An O atom (bonded to 1 In, 2 Ga and 1 Zn; 3.68 Å from the defect) at an O vacancy holding one H (charge +1; as H on metal; the missing O was bonded to 3 In and 1 Zn; nearest metals In at 2.2 Å, In at 2.5 Å, Zn at 2.5 Å, In at 2.5 Å and In at 3.0 Å) in amorphous In-Ga-Zn oxide (In:Ga:Zn = 1:3:6) was studied in HSE06 on r2SCAN geometries (remark: such values missed their lab check; a learned potential made the glass; the sign means little, as η is near 1), where its quadrupole coupling C_Q of ¹⁷O equals 1.94 MHz. Within ωB97X-D3(BJ), the reactant complex of the gas-phase protolysis In(CH3O)Cl2 + CH3OH → In(CH3O)2Cl + HCl (singlet) is found to have a H-Cl distance (bond that the reaction forms) of 3.57 Å and a H-Cl Mayer bond order (bond that the reaction forms) of 0.00. Within r2SCAN with HSE06 band edges + a hydrogenic model with r2SCAN's band mass, Er at the Zn position in ordered Mg₀.₂₅Zn₀.₇₅Se (P4̄3m, cubic) (ordered alloy, under the most favorable growth conditions for the defect, Δμ_Er = -2.82 eV and Δμ_Zn = 0 eV relative to the elemental phases) (remark: the guest's 4f shell is frozen; not checked against measurements) is found to have a formation energy with Fermi level at valence band top (charge 0) of 2.08 eV. Within DFT-r2SCAN, In at the Zn position in zinc blende ZnSe (F4̄3m, cubic) (q = +1) is found to have a distance from In to Se (the 4 nearest Se) of 2.59 Å and a stretching force constant between In and Se (the 4 nearest Se) of 6.0 eV/Å². Within binary-encounter-Bethe (BEB) theory on G0W0 levels//ωB97X-D3(BJ), gaseous GaCl2(dmp) (name: dichloro(3-dimethylaminopropyl)gallium) (remark: not checked against measurements) is found to have a total electron-impact ionization cross section at 10 eV of 0.0309 Å², a total electron-impact ionization cross section at 12 eV of 0.846 Å², a total electron-impact ionization cross section at 15 eV of 3.72 Å², a total electron-impact ionization cross section at 20 eV of 9.54 Å², a total electron-impact ionization cross section at 30 eV of 17.8 Å² and a total electron-impact ionization cross section at 50 eV of 24.5 Å². Within HSE06 on r2SCAN geometries, an O atom (bonded to 3 Ga; 3.12 Å from the defect) at an O vacancy holding one H (charge -1; as H on metal; the missing O was bonded to 3 Ga; nearest metals Ga at 1.8 Å, Ga at 1.8 Å, Ga at 2.5 Å, Ga at 3.4 Å and Ga at 3.7 Å) in amorphous Ga-Zn-O with Ga:Zn = 5:1 (remark: such values missed their lab check; a learned potential made the glass; metals trap two of the electrons) is found to have a quadrupole coupling C_Q of ¹⁷O of 6.61 MHz. The band of the twist of CH2 bonded to three Ru (mixed with the antisymmetric Ru-C stretch of CH2 bonded to three Ru; one mode per cell) at the reacting site after the step Me* → CH2* + H* (earlier: Me is adsorbed alone) on bare (0001)-oriented Ru (in-plane cell area of 1.0 nm²) was studied in r2SCAN+rVV10 (remark: the product may have lower forms), where its share of the named motion in the band equals 55 %. Within HSE06 on r2SCAN geometries, N-site B at a perfect (undissociated) screw dislocation in boron nitride (F4̄3m, cubic) (Burgers vector 1/2⟨110⟩, line along ⟨110⟩, lowest-energy core found, one defect per 10.2 Å of dislocation line) (remark: not checked against measurements) is found to have a transition level above the bulk valence band (0/-1, in the bulk) of 2.52 eV and a transition level above the bulk valence band (-1/-2, in the bulk) of 3.87 eV. Within r2SCAN ΔSCF on HSE06 geometries, a C atom (bonded to 1 H at 1.11 Å and 3 Si at 1.86 to 1.90 Å; bonded to the added H; 1.1 Å into the 4H-SiC from the interface at the C face (000-1) of 4H-SiC) at interstitial H (charge 0; spin moment 1 μB; 2.1 Å into the 4H-SiC from the interface at the C face (000-1) of 4H-SiC) in a stack of nitrided SiO2 on the polar faces of 4H-SiC (remark: atoms' shifts narrowly missed their lab check; one small model of the interface; the mean of any spin-split line) is found to have a core-level C 1s binding-energy shift (relative to the mean line inside the 4H-SiC without the defect) of 0.27 eV. A C atom (in C8H25HfN4; bonded to 3 H and N; C-N 1.45 Å; one of 4 alike) of reacted Hf(NMe2)4 (turned into C8H26HfN4O (with H2O from the slab, on Ge and O)) on OH/H-terminated Ge(100)-(2×1) (one of each per dimer, all OH on the same side of the dimer row) (adsorbate coverage of 0.78 per nm²) was studied in HSE06 ΔSCF on r2SCAN+rVV10 geometries (remark: not checked against measurements; other products may be lower), where its core-level C 1s binding-energy shift (relative to C bonded to 3 H and N in gaseous Hf(NMe2)4, a mean over 8 such atoms) equals -1.17 eV. Within ωB97M-V/SMD//B3LYP-D4, the hydrolysis of the Si-Si bond in SiH₂(SiH₃)-SiH₃ (a cluster model of silicon) in aqueous solution (4 additional explicit water molecules, pure water, direct pathway without an adduct) (remark: this method missed its lab check) is found to have a Gibbs energy barrier at 25 °C (largest rise from the reactants or any minimum reached first) of 127.9 kJ/mol and a log10 of the Eyring rate per bond in s⁻¹ (25 °C, in pure water) of -9.6. Within r2SCAN ΔSCF on r2SCAN+rVV10 geometries, an F atom (bonded to Hf of the surface; F-surface Hf 1.90 Å) of reacted NF3 (split into NO (with O from the slab, with no bond to the surface) and 3 × F (on Hf)) on fluorinated m-HfO₂(001) with 7.6 bridging F/nm² (adsorbate coverage of 0.95 per nm²) (remark: its lab check passed, but had no case like this; one of several forms of this termination; the surface is metastable, as it has a lower form; other products may be lower) is found to have a core-level F 1s binding energy (from the vacuum level of the adsorbate-free surface, calibrated to one measured line) of 689.73 eV.